First-principles data

Task: estimate the DFT (PBEsol) result for the fcc Ir Σ3(112)[1-10] symmetric tilt GB with Mg solute (1.38 solute atoms per nm²) (remark: the same calculation in r2SCAN missed its lab check).
Answer: ΔE_seg of the lowest-energy segregation site vs. the most stable bulk Ir site (negative = favourable) -0.09 eV

Task: estimate the DFT (PBEsol) result for Cl hopping along the coincidence-site interface of Ir(111) with Si-terminated cubic 3C-SiC(111) (matched at 4:3 surface cells, rotated by 30°, SiC strained by 1.9% and 1.9%) (remark: the same calculation in r2SCAN missed its lab check; an idealized interface).
Answer: ΔE for moving the solute from its most stable bulk Ir site to the segregation site (negative = downhill) -1.98 eV

Q: What does RPBE give for O diffusion along the coincidence interface of Ir(111) with Ti-terminated TiN(111) (matched at 16:13 surface cells, rotated by 13.9°, TiN strained by 0.8% and 0.8%) (remark: the same calculation in r2SCAN missed its lab check; an idealized interface; metastable, as the host can rebuild around the defect)?
A: The ΔE for moving the solute from its most stable bulk Ir site to the segregation site (negative = downhill) is -2.91 eV.